We ran RPBE ΔSCF on r2SCAN+rVV10 geometries on a Cl atom (bonded to 3 Co of the surface; one of 2 alike) of reacted WCl6 (split into Cl4W (on Co) and 2 × Cl (on Co)) on Co(0001) (clean surface) (coverage 1.19 × 10¹⁴ cm⁻²) (remark: not checked against measurements; other products may be lower) and found that its ΔBE(Cl 2p3/2) vs. Cl bonded to W in WCl6(g) (adsorbate-free surface work function Φ added) is -2.18 eV.

When a Cl atom (bonded to Si; Cl-Si 2.09 Å; one of 2 alike) of intact adsorbed Si2Cl6 on bare β-Si3N4(0001) (coverage 0.67 per nm²) is calculated with r2SCAN ΔSCF on r2SCAN+rVV10 geometries (remark: not checked against measurements; the surface is metastable, as it has a lower form; partly dissociated, with a bond stretched by over 18%; at best metastable, as a reacted form is lower), the Cl 2p3/2 binding energy shift relative to Cl bonded to Si in gas-phase Si2Cl6 is -1.71 eV, the Cl 2p3/2 binding-energy shift excluding final-state relaxation, relative to Cl bound to Si in gaseous Si2Cl6 is -0.55 eV and the electronic relaxation part of the chlorine 2p3/2 XPS shift, referenced to Cl attached to Si in Si2Cl6 vapour is -1.16 eV.

When a Cl atom (bonded to Ta; one of 2 alike) of intact adsorbed TaCl5 on Ru(0001) surface with a 1/4 ML p(2×2) oxygen adlayer in hcp hollow sites (coverage 0.99 × 10¹⁴ cm⁻²) is calculated with RPBE ΔSCF on r2SCAN+rVV10 geometries (remark: not checked against measurements), the ΔEB(Cl 2p3/2) + Φ(adsorbate-free surface), relative to the average over 5 Cl bonded to Ta in gaseous TaCl5 is -2.87 eV.

We ran PBEsol ΔSCF on r2SCAN+rVV10 geometries on a Cl atom (bonded to Al) of intact adsorbed AlCl3 on bare GaN(10-10) surface (coverage 1.01 × 10¹⁴ cm⁻²) (remark: not checked against measurements; at best metastable, as a reacted form is lower) and found that its Cl 2p3/2 binding energy shift relative to Cl bonded to Al in gas-phase AlCl3 is -2.35 eV.

When a Cl atom (in Cl5Si2; bonded to Si; one of 5 alike) of the adsorbed product of the step Ge-H* + Si2Cl6 → Ge-Si(SiCl3)Cl2* + HCl (SiCl3 = trichlorosilyl) on Ge(100)-(2×1), with one H on each dimer atom (coverage 0.78 per nm²) is calculated with r2SCAN ΔSCF on r2SCAN+rVV10 geometries (remark: not checked against measurements; the product may have lower forms), the Cl 2p3/2 binding energy shift relative to Cl bonded to Si in gas-phase Si2Cl6 is -1.55 eV, the Cl 2p3/2 binding-energy shift excluding final-state relaxation, relative to Cl bound to Si in gaseous Si2Cl6 is -0.31 eV and the electronic relaxation part of the chlorine 2p3/2 XPS shift, referenced to Cl attached to Si in Si2Cl6 vapour is -1.24 eV.

We ran HSE06 ΔSCF on r2SCAN+rVV10 geometries on a Cl atom (bonded to Hf of the surface) of intact adsorbed SiH3Cl on hydroxylated monoclinic HfO2(-111), with 2.3 terminal OH and 2.3 bridging OH per nm² (coverage 0.76 per nm²) (remark: not checked against measurements; partly dissociated, with a bond stretched by over 18%; at best metastable, as a reacted form is lower) and found that its Cl 2p3/2 binding energy shift relative to Cl bonded to Si in gas-phase SiH3Cl is -2.85 eV.

When a Cl atom (bonded to Cl, and to Zr of the surface) of intact adsorbed Cl2 on bare monoclinic ZrO2(-111) (coverage 0.75 per nm²) is calculated with PBEsol ΔSCF on r2SCAN+rVV10 geometries (remark: not checked against measurements; at best metastable, as a reacted form is lower; less sure, as electrons probably drifted into a level that the hole pulls down), the Cl 2p3/2 core-level shift with respect to Cl bound to another Cl in gaseous Cl2 is -1.86 eV.

We ran RPBE ΔSCF on r2SCAN+rVV10 geometries on a Cl atom (bonded to Si, and to Cu of the surface) of intact adsorbed SiMe3Cl on Cu(100) (clean surface) (coverage 0.99 × 10¹⁴ cm⁻²) (remark: not checked against measurements) and found that its core-level Cl 2p3/2 binding-energy shift (relative to Cl bonded to Si in gaseous SiMe3Cl, after adding the adsorbate-free surface's work function) is -0.97 eV.

When a Cl atom (bonded to Mo, and to Si of the surface) of intact adsorbed MoO2Cl2 on clean (100) surface of silicon with p(2×2) ordering of buckled dimers (coverage 0.85 × 10¹⁴ cm⁻²) is calculated with PBEsol ΔSCF on r2SCAN+rVV10 geometries (remark: not checked against measurements; at best metastable, as a reacted form is lower), the Cl 2p3/2 binding energy shift relative to Cl bonded to Mo in gas-phase MoO2Cl2 is -1.95 eV.